DFT results

Cu2GeS4Zn (Ama2, orthorhombic) by r2SCAN => density of states within about 0.4 eV of the Fermi energy 0.301 states/eV per atom